First-principles data

| formula | symmetry | case | theory | remark | result |
|---|---|---|---|---|---|
| RuCoSi2(100) surface | P21, no. 4 | film thickness 4.6 Å | DFT (r2SCAN) | - | density of states within about 0.2 eV of the Fermi energy 0.591 states/eV per atom; spin polarisation in the vicinity of the Fermi level -21.02 %; highest spin moment of any atom 1.048 μB |
| Re2AlB2(110) surface | Cmmm, no. 65 | film thickness 8.8 Å | DFT (LDA) | - | density of states within about 0.2 eV of the Fermi energy 0.559 states/eV per atom |
| CsRb | Pm-3m | - | DFT (LDA) | - | density of states within about 0.2 eV of the Fermi energy 0.803 states/eV per atom; average v_F 5.551 10⁵ m/s |
| fcc Au | - | - | SCAN | - | density of states within about 0.2 eV of the Fermi energy 0.271 states/eV per atom; average v_F 14.06 10⁵ m/s |
| TaAl(010) surface | Cmmm, no. 65 | film thickness 10.5 Å | DFT (r2SCAN) | - | density of states within about 0.2 eV of the Fermi energy 0.555 states/eV per atom |
| AuCuAl4 | I422 | (100) surface, 12.3 Å film | DFT (PBE) | - | density of states within about 0.2 eV of the Fermi energy 0.373 states/eV per atom |
| delafossite PdCoO2 | R-3m, no. 166 | - | DFT (PBE) | doubtful | density of states within about 0.2 eV of the Fermi energy 0.237 states/eV per atom |
| FeMo2 | P-3m1, no. 164 | - | DFT (PBEsol) | - | density of states within about 0.2 eV of the Fermi energy 0.722 states/eV per atom; average v_F 4.767 10⁵ m/s; spin polarisation in the vicinity of the Fermi level 17.90 %; highest spin moment of any atom 2.306 μB |
| FeNi6 | C2/m | - | DFT (PBEsol) | - | density of states within about 0.2 eV of the Fermi energy 1.288 states/eV per atom; spin polarisation in the vicinity of the Fermi level -72.94 %; highest spin moment of any atom 2.722 μB |
| Cu3Au-type La3In(111) surface | - | film thickness 14.7 Å | DFT (r2SCAN) | - | density of states within about 0.2 eV of the Fermi energy 1.180 states/eV per atom |
| Nb2W3Mo2 | C2/m, no. 12 | - | DFT (r2SCAN) | - | density of states within about 0.2 eV of the Fermi energy 0.426 states/eV per atom |
| SnGe | R-3m | - | DFT (r2SCAN) | - | density of states within about 0.2 eV of the Fermi energy 0.150 states/eV per atom |
| TiIn | P4/mmm, no. 123 | - | DFT (PBE) | - | density of states within about 0.2 eV of the Fermi energy 0.785 states/eV per atom; average v_F 3.726 10⁵ m/s |
| WC-type NbN(11-20) surface | - | film thickness 7.3 Å | optB88-vdW | - | density of states within about 0.2 eV of the Fermi energy 0.576 states/eV per atom |
| Ni3Pd(100) surface | Pmmn, no. 59 | film thickness 6.3 Å | DFT (PBE) | - | density of states within about 0.2 eV of the Fermi energy 2.072 states/eV per atom; spin polarisation in the vicinity of the Fermi level -84.59 %; highest spin moment of any atom 0.799 μB |
| LaMnRuSi2(100) surface | I-4m2, no. 119 | film thickness 8.1 Å | DFT (PBEsol) | - | density of states within about 0.2 eV of the Fermi energy 0.627 states/eV per atom; spin polarisation in the vicinity of the Fermi level -0.73 %; highest spin moment of any atom 3.108 μB |
| HfTiTe10 | Amm2 | sheet, 1 layer | DFT (PBE) | doubtful | density of states within about 0.2 eV of the Fermi energy 0.068 states/eV per atom |
| Li2MgCd | Fm-3m, no. 225 | - | DFT (PBE) | - | density of states within about 0.2 eV of the Fermi energy 0.366 states/eV per atom; average v_F 9.675 10⁵ m/s |
| Al2Cu | P2/m | (001) surface, 19.7 Å film | DFT (PBEsol) | - | density of states within about 0.2 eV of the Fermi energy 0.340 states/eV per atom |
| CrPd3Co2O6(010) surface | C2/m, no. 12 | film thickness 12.8 Å | DFT (LDA) | - | density of states within about 0.2 eV of the Fermi energy 0.543 states/eV per atom; spin polarisation in the vicinity of the Fermi level 2.55 %; highest spin moment of any atom 2.424 μB |
| ZrRuSi2 | Pmc21 | (010) surface, 14.1 Å film | DFT (PBEsol) | - | density of states within about 0.2 eV of the Fermi energy 0.653 states/eV per atom |
| HfZr5N6(100) surface | C2/m, no. 12 | film thickness 13.8 Å | DFT (PBE) | doubtful: the k-mesh, or the interpolation on it, may be too coarse | density of states within about 0.2 eV of the Fermi energy 0.364 states/eV per atom |
| Nb2AsP | Imm2, no. 44 | - | revPBE+SOC | doubtful | density of states within about 0.2 eV of the Fermi energy 0.170 states/eV per atom; average v_F 3.080 10⁵ m/s |
| LaTiGe2(001) surface | Cmcm, no. 63 | film thickness 6.2 Å | DFT (LDA) | - | density of states within about 0.2 eV of the Fermi energy 1.250 states/eV per atom |